{"formula": "Sc5Si3", "sg": "P63/mcm", "xc": "rev-vdW-DF2", "minimum Sc-Sc distance [Å]": 2.897, "minimum Sc-Si distance [Å]": 2.711, "minimum Si-Si distance [Å]": 3.335}